DFT results

formula	symmetry	theory	calculated band gap Eg [eV]	measured
AgBiO2	P21/m, no. 11	HSE06	2.32	-
Y2O2(O2)	C2/m	HSE06	5.66	-
Al2O3	Pbcn	r²SCAN	6.57	Al2O3 (phase not stated): band gap = 8.8 eV
Au2Br6Sn	Fddd, no. 70	HSE06	1.65	-
S2SnTl2	Fddd, no. 70	HSE06	0.31	-
I2La2Te	P-3m1, no. 164	r²SCAN+rVV10	0.00	-
ReZn4	I4/m, no. 87	PBEsol	0.00	-
AuGaCl4	I4/mcm	HSE06	0.75	-